First-principles data

r2SCAN+U run on Li3Zn4Fe3O10 (space group Pm) finished: computed band-gap energy = 2.25 eV
DFT-r2SCAN run on CsLiWO4 (space group F-43m) finished: computed band-gap energy = 5.05 eV
DFT-r2SCAN run on EuRu4P12 (space group Im-3) finished: computed band-gap energy = 0.00 eV
DFT-HSE06 run on Cs4PtCN2 (space group C2/m) finished: computed band-gap energy = 2.54 eV
DFT-r2SCAN run on Sr2FeAlO6 (space group P4/mmm) finished: computed band-gap energy = 0.00 eV
DFT-HSE06 run on ferroelectric LiNbO3 (space group R3c) finished: computed band-gap energy = 5.03 eV [lab value: band gap 4.2 eV (trigonal, single crystal)]
DFT-r2SCAN run on Ba3La2Al2O7(O2)2 (space group I4mm) finished: computed band-gap energy = 1.65 eV
DFT-HSE06 run on KLi2As (space group R-3m) finished: computed band-gap energy = 1.13 eV
DFT-PBEsol run on ThMoB4 (space group Cmmm) finished: computed band-gap energy = 0.00 eV
DFT-r2SCAN run on PrMg3Zn4 (space group P4/mmm) (remark: 4f levels left out) finished: computed band-gap energy = 0.00 eV
DFT-HSE06 run on K3N2F9 (space group R32) finished: computed band-gap energy = 6.36 eV
DFT-r2SCAN run on Li7Ni (space group Fm-3m) finished: computed band-gap energy = 0.00 eV
DFT-HSE06 run on CsRb2Au3Bi2 (space group P6_3/mmc) finished: computed band-gap energy = 0.82 eV
DFT-HSE06 run on BaNiC2 (space group Cmcm) finished: computed band-gap energy = 0.38 eV
an optimally tuned hybrid with spin-orbit coupling run on cotunnite-type SrH2 (space group Pnma) finished: computed band-gap energy = 5.27 eV
DFT-HSE06 run on CsLi2AsS4 (space group I-42m) finished: computed band-gap energy = 3.02 eV